r²SCAN+U predicts that monoclinic Nb₂MoO₆ [P2/c] has a ΔE_f of -2.63 eV atom⁻¹. r²SCAN+rVV10 gives triclinic C₇H₇N₃O₂S [P-1] a bulk-to-shear modulus ratio of 3.10, a longitudinal sound velocity of 3.64 km s⁻¹, a transverse speed of sound of 1.73 km s⁻¹, a mean acoustic wave velocity of 1.94 km s⁻¹, a Debye temperature of 267 K and a minimum lattice thermal conductivity κ_min of 0.84 W m⁻¹ K⁻¹. r²SCAN+rVV10 predicts that Rb4Bi3SbSe8 [R-3m] has a NN Sb–Se separation of 2.92 Å, a NN Bi–Se separation of 2.96 Å and a NN Rb–Se separation of 3.39 Å. DFT-r2SCAN gives orthorhombic ZrGe₂ [Fddd] a second-order elastic constant C11 of 238 GPa, a second-order elastic constant C12 of 31.2 GPa, a second-order elastic constant C13 of 83.0 GPa, a second-order elastic constant C22 of 230 GPa, a second-order elastic constant C23 of 37.6 GPa and a second-order elastic constant C33 of 316 GPa. DFT-r2SCAN predicts that orthorhombic Ca₂Pd₈As [Amm2] has a calcium electric field gradient (V_zz) of 1.18 ×10²¹ V/m², a Ca-site field-gradient asymmetry parameter of 0.72, a Ca NQCC (absolute value) of 1.16 MHz, a frequency of the uppermost Ca NQR line of 0.235 MHz, an arsenic electric field gradient (V_zz) of -7.19 ×10²¹ V/m² and an As-site field-gradient asymmetry parameter of 0.66. DFT-r2SCAN predicts that triclinic MoGaAl [P1] (remark: metallic, and in good metals electrons carry most of the heat) has a bulk-to-shear modulus ratio of 1.88, a longitudinal sound velocity of 6.14 km s⁻¹, a transverse speed of sound of 3.42 km s⁻¹, a mean acoustic wave velocity of 3.81 km s⁻¹, a Debye temperature of 459 K and a minimum lattice thermal conductivity κ_min of 1.2 W m⁻¹ K⁻¹. r²SCAN+U predicts that TlAc2CoO6 [P4mm] has a NN Co–O separation of 1.79 Å, a NN Tl–O separation of 2.14 Å and a NN Ac–O separation of 2.50 Å. DFT-r2SCAN gives cubic Nb₆AlSn [Pm-3] an unscreened Drude plasma energy of 3.77 eV, a lowest plasmon frequency of 19.08 eV, a solar absorptance of an opaque sample of 38 %, a visible light transmittance of a 10 nm film of 19 % and a mean imaginary dielectric constant ε₂ due to interband transitions at wavelengths of 800 to 2500 nm of 46. DFT-r2SCAN predicts that monoclinic La₆Rh₃Au [P2₁/m] has an avg. Bader vol. (La) of 26.9 Å³, an avg. Bader vol. (Rh) of 32.7 Å³ and an avg. Bader vol. (Au) of 37.3 Å³. DFT-r2SCAN gives orthorhombic ScMg₅Pd₂ [Immm] an ε″ (interband, 0.5 eV) of 99, an ε″ (interband, 0.75 eV) of 83, an ε″ (interband, 1 eV) of 38, an ε″ (interband, 1.25 eV) of 19, an ε″ (interband, 1.5 eV) of 16 and an ε″ (interband, 2 eV) of 10. DFT-r2SCAN predicts that orthorhombic Sc₃AlSi₂ [Immm] has a reflectivity at 450 nm of 45 %, a reflectivity at 550 nm of 43 %, a reflectivity at 633 nm of 48 % and a reflectivity at 650 nm of 48 %. DFT-r2SCAN gives tetragonal Ba₂Pt₅P [I4mm] an electronic density of states N(E_F) with SO coupling of 0.21 per eV per atom.